compound, system, theory, remark, "Zn 1s binding energy shift without final-state effects, relative to the Zn average in the defect-free film [eV]", change in the atom's initial-state Zn 1s binding energy on introducing the defect [eV]
a-InGaZnO4 (cooling rate 270 K/ps), "Zn atom (bonded to 4 O; to 5 O without the defect; 3.40 Å from the defect) at an O vacancy (charge +2; the missing O was bonded to 1 In, 1 Ga and 2 Zn; nearest metals Zn at 1.6 Å, In at 2.3 Å, Zn at 2.3 Å, Ga at 2.7 Å and In at 3.4 Å)", DFT-r2SCAN, "not checked against measurements; a learned potential made the glass; without the cell's charged background, about 0.2 eV higher per unit of positive charge; with the core hole its sign may differ", 0.21, 0.57